First-principles data

Task: estimate the vdW-DF-cx result for Cu4Rh (I4/m).
Answer: density of states within about 0.2 eV of the Fermi level 0.485 states/eV per atom

Q: What does PBEsol give for Mo3MnGa2C2 (P3m1)?
A: The density of states within about 0.2 eV of the Fermi level is 0.493 states/eV per atom, the spin polarisation near the Fermi level is -34.80 % and the largest spin moment on one atom is 1.703 μB.

Task: estimate the HSE06 result for Hf3TiN2 (Amm2).
Answer: density of states within about 0.2 eV of the Fermi level 0.308 states/eV per atom

Q: What does PBEsol give for MgScAl6 (P4/mmm) (+1% biaxial strain in (001), no Poisson relaxation)?
A: The density of states within about 0.2 eV of the Fermi level is 0.430 states/eV per atom, the energy relative to the unstrained cell is 2.120 meV/atom and the mean in-plane stress, positive in tension is 1.826 GPa.

Q: What does revTPSS give for MgInN (P4/nmm)?
A: The density of states within about 0.2 eV of the Fermi level is 0.551 states/eV per atom.

Task: estimate the SCAN+rVV10 result for MnP-type WP ([001], [100] shear strain component = +3.6%).
Answer: density of states within about 0.2 eV of the Fermi level 0.358 states/eV per atom

Q: What does LDA+SOC give for UCoP2 (P4/nmm) (+3% strain along [001], no Poisson relaxation)?
A: The density of states within about 0.2 eV of the Fermi level is 1.859 states/eV per atom, the largest spin moment on one atom is 1.051 μB and the largest orbital moment on one atom, in size is 1.426 μB.

Task: estimate the HSE06 result for Sc2CoGaGe (C2/m) (-4.5% strain along [100], no Poisson relaxation).
Answer: density of states within about 0.2 eV of the Fermi level 0.390 states/eV per atom

Q: What does r²SCAN+rVV10 give for Ba6MgPbO2 (Fm-3m) (biaxially strained by +2% in the (001) plane)?
A: The density of states within about 0.2 eV of the Fermi level is 0.865 states/eV per atom, the energy relative to the unstrained cell is 4.185 meV/atom and the mean in-plane stress, positive in tension is 0.965 GPa.

Task: estimate the LDA result for YCo3B2 (P6/mmm).
Answer: density of states within about 0.2 eV of the Fermi level 0.531 states/eV per atom

Q: What does GAM give for Al4Co5 (I4/mmm) (on the lattice of Fe4Co5)?
A: The density of states within about 0.2 eV of the Fermi level is 0.866 states/eV per atom and the largest spin moment on one atom is 1.564 μB.

Task: estimate the SOGGA result for In3BAs4 (R-3m) (at 6 GPa).
Answer: density of states within about 0.2 eV of the Fermi level 0.401 states/eV per atom